First-principles data

Within DFT (PBEsol), Ge3 S1 Se1 Sn1 Te2 (P1) is found to have a D_calc of 5.915 g/cm³, a mean nearest-neighbour distance of 2.669 Å, a lattice parameter a of 4.174 Å, a cell length b of 5.841 Å, a lattice constant c of 8.095 Å and a mean separation ⟨d⟩ between tellurium and its 6 closest neighbors of 2.974 Å. Ag2 In3 Sn1 Zr2 (Fmmm) was studied in DFT (r2SCAN), where its D_calc equals 8.586 g/cm³, its mean nearest-neighbour distance equals 3.045 Å, its lattice parameter a equals 8.429 Å, its cell length b equals 8.791 Å, its lattice constant c equals 8.993 Å and its mean separation ⟨d⟩ between indium and its 12 closest neighbors equals 3.090 Å. Au9Cu2Ag (Cmmm) was studied in DFT (PBEsol), where its D_calc equals 17.28 g/cm³, its mean nearest-neighbour distance equals 2.753 Å, its lattice parameter a equals 3.974 Å, its cell length b equals 12.18 Å, its lattice constant c equals 7.975 Å and its mean separation ⟨d⟩ between copper and its 12 closest neighbors equals 2.769 Å. Co2 Ge7 Hf4 Ni2 Si1 (Cm) was studied in DFT (r2SCAN), where its D_calc equals 10.13 g/cm³, its mean nearest-neighbour distance equals 2.463 Å, its lattice parameter a equals 11.21 Å, its cell length b equals 7.668 Å, its lattice constant c equals 6.366 Å and its conventional unit-cell parameter β equals 117.1 degrees. Within hybrid DFT (HSE06), Ac4 Ag2 Cu2 O4 S3 Se1 (Fmm2) is found to have a D_calc of 7.829 g/cm³, a mean nearest-neighbour distance of 2.443 Å, a lattice parameter a of 8.212 Å, a cell length b of 8.360 Å, a lattice constant c of 18.41 Å and a mean separation ⟨d⟩ between copper and its 6 closest neighbors of 2.708 Å. Within DFT (r2SCAN), La2SeS (P4/mmm) is found to have a D_calc of 5.971 g/cm³, a mean nearest-neighbour distance of 3.001 Å, a mean separation ⟨d⟩ between sulfur and its 6 closest neighbors of 3.001 Å and a mean separation ⟨d⟩ between selenium and its 6 closest neighbors of 3.001 Å. Within DFT (r2SCAN), Co4 Mn3 Ti1 (Im3̄m) (remark: doubtful) is found to have a D_calc of 7.749 g/cm³, a mean nearest-neighbour distance of 2.499 Å, a lattice parameter a of 5.771 Å, a mean separation ⟨d⟩ between titanium and its 8 closest neighbors of 2.499 Å and a mean separation ⟨d⟩ between manganese and its 8 closest neighbors of 2.499 Å. W2Si3Ge (Amm2) was studied in DFT (r2SCAN), where its D_calc equals 10.30 g/cm³, its mean nearest-neighbour distance equals 2.600 Å, its lattice parameter a equals 4.211 Å, its cell length b equals 3.243 Å, its lattice constant c equals 12.39 Å and its mean separation ⟨d⟩ between silicon and its 10 closest neighbors equals 2.658 Å.